Simulation summary

1. In/Ta-substituted SrTiO$_{3}$ in the perovskite structure (1 Ti-site In and 1 Ti-site Ta per 8 f.u.), stress-free P1 cell, most stable ordering found, pseudocubic frame with a ≤ b ≤ c: PBEsol on r2SCAN+rVV10 geometries (remark: this method missed its lab check; functionals give different space groups) clamped-ion permittivity ε$_{∞}$,a 5.66, high-frequency dielectric constant along b 5.65, optical-frequency dielectric constant for E ∥ c 5.45
2. perovskite PbTiO3, (001) film at -1% biaxial strain, space group Cm, pseudocubic axes a ≤ b: DFT (PBEsol) (remark: the same calculation in PBEsol on the r2SCAN+rVV10 structure missed its lab check; functionals give different space groups) clamped-ion permittivity ε$_{∞}$,a 7.55, high-frequency dielectric constant along b 7.55, optical-frequency dielectric constant for E ∥ c 7.49